Computed values

- SnHfSe₄ (space group P2/m, no. 10), sheet, 2 monolayers: DFT-LDA density of states within about 0.2 eV of the Fermi level 0.252 states/eV per atom
- PdPtTe₂S₂ (space group Pm, no. 6), Br_S defect (next to 2 Pd and 1 Pt), sublattice concentration 1/8: DFT-LDA (remark: doubtful: it includes the strain energy of another functional's geometry) substitution energy 0.2 eV
- CuNiTi (space group I4mm, no. 107), (110) facet, slab thickness = 6.6 Å: MACE-MPA-0 (machine-learned potential) surface energy 1.7 J/m²
- Co2AgCu (space group Cm), (010) surface, 7.7 Å film: GGA-PBEsol mean distance to the nearest neighbour 2.383 Å, distance between the film's outermost nuclei 6.774 Å, shortest distance between two atoms 2.267 Å
- KCl (potassium chloride) (space group Pm3̄m, no. 221), Cs_K defect, sublattice concentration 1/16: DFT-LDA substitution energy 0.1 eV
- PbCdNa₂ (space group F4̄3m, no. 216), (110) facet, slab thickness = 8.0 Å: r2SCAN+SOC calculated band gap 0.0 eV
- rhombohedral perovskite lanthanum gallate: GGA-PBE lattice constant a 5.597 Å, lattice constant c 13.46 Å [observed: a = 5.543, c = 13.437 Å (trigonal)]
- BP (boron phosphide), (110) film, approximately 10 Å thick, with As on the outermost P sites: GGA-PBE electron affinity 4.5 eV
- SiP₂ (silicon diphosphide) (space group Pbam, no. 55), V_Si⁰ defect (site 1 of 2), simulation box of 48 atoms: HSE (remark: doubtful: the moment doesn't fit the electron count, so bands are partly filled on this k-mesh) calculated gap between filled and empty levels 0.000 eV, net spin moment of the cell 1 μB, largest spin moment on one atom 0.188 μB
- Si₅C₃Ge₂ (space group Cm, no. 8): PET-MAD-S 1.6 (machine-learned potential) formation energy 0.2 eV per atom
- GaIn₅P₃As₃ (space group Cm, no. 8): GGA-PBE volume 27 Å³ per atom
- Mo₄Ta (space group Fmmm, no. 69), (010) facet, slab thickness = 4.5 Å: GGA-PBE density of states within about 0.2 eV of the Fermi level 0.954 states/eV per atom